Q: What does DFT (LDA) give for SrSbO3 in C2/m, monoclinic?
A: The bulk modulus B_0 is 139 GPa.

Task: estimate the DFT-PBEsol result for ScYAsSb in R3m, rhombohedral.
Answer: bulk modulus B_0 77 GPa

Q: What does SevenNet-0 (machine-learned potential) give for FePtNi4 intermetallic in Cmmm, orthorhombic?
A: The bulk modulus B_0 is 194 GPa.

Q: What does MACE-MPA-0 (machine-learned potential) give for MgZn4S4Te in I-4m2, tetragonal?
A: The bulk modulus B_0 is 58 GPa.

Task: estimate the Stillinger-Weber (force field) result for Cd3ZnS2Te2 in Pm, monoclinic.
Answer: bulk modulus B_0 57 GPa

Task: estimate the PET-OMat-S (machine-learned potential) result for CuBeSe2 (copper beryllium selenide) in I-42d, tetragonal.
Answer: bulk modulus B_0 70 GPa

Task: estimate the DFT-r2SCAN result for Sc3HfAg4 intermetallic in P4/mmm, tetragonal.
Answer: bulk modulus B_0 95 GPa

Q: What does MACE-MPA-0 (machine-learned potential) give for LuNiSi (lutetium nickel silicide) in I4_1md, tetragonal?
A: The bulk modulus B_0 is 109 GPa.

Q: What does PET-OMat-S (machine-learned potential) give for WCrCo6 intermetallic in Pmm2, orthorhombic?
A: The bulk modulus B_0 is 216 GPa.

Q: What does DFT-PBEsol give for CuCrTe2 (copper chromium telluride) in R-3m, rhombohedral?
A: The bulk modulus B_0 is 52 GPa.

Task: estimate the DFT-PBEsol result for AuCuS (gold copper sulfide) in Cmcm, orthorhombic.
Answer: bulk modulus B_0 69 GPa

Q: What does r²SCAN+D3(BJ) give for C6H6INO in P2_1, monoclinic?
A: The bulk modulus B_0 is 12 GPa.

Task: estimate the PET-OMat-S (machine-learned potential) result for Cr2Cu5Ni in I4/mmm.
Answer: bulk modulus B_0 125 GPa

Q: What does SevenNet-0 (machine-learned potential) give for Li2CdGeSe2Te2 in Fmm2, orthorhombic?
A: The bulk modulus B_0 is 27 GPa.

Task: estimate the DFT-PBEsol result for LaRuRhPt3 intermetallic in Imma, orthorhombic.
Answer: bulk modulus B_0 204 GPa

Q: What does PET-OMat-S (machine-learned potential) give for ScGaInAlN4 in Pm, monoclinic?
A: The bulk modulus B_0 is 150 GPa.

Q: What does PET-OMat-S (machine-learned potential) give for MnRu5Si4 (manganese ruthenium silicide) in P4/mmm, tetragonal (remark: not the ground state)?
A: The bulk modulus B_0 is 224 GPa.

Q: What does HSE12 give for WCo2Zn intermetallic in P4/mmm, tetragonal?
A: The bulk modulus B_0 is 233 GPa.

Q: What does SevenNet-0+D3(BJ) (machine-learned potential) give for Rb3CrO8 (rubidium chromium oxide) in I-42m, tetragonal?
A: The bulk modulus B_0 is 29 GPa.

Task: estimate the PET-OMat-S (machine-learned potential) result for Mn7Sn in Fm-3m.
Answer: bulk modulus B_0 223 GPa

Task: estimate the PET-OMat-S (machine-learned potential) result for WRu6Si5 (tungsten ruthenium silicide) in Cmmm, orthorhombic.
Answer: bulk modulus B_0 244 GPa

Q: What does N12 give for KGa6 intermetallic in Pm-3m, cubic?
A: The bulk modulus B_0 is 32 GPa.

Task: estimate the PET-MAD-S 1.6 (machine-learned potential) result for Ba3LaTa4Ir4 intermetallic in I4mm, tetragonal.
Answer: bulk modulus B_0 42 GPa

Task: estimate the SG4 result for CsVN2 (cesium vanadium nitride) in Fd-3m, cubic.
Answer: bulk modulus B_0 112 GPa